Computed values

According to r2SCAN meta-GGA, AgAsO3 in R-3 has a bulk modulus K of 128 GPa.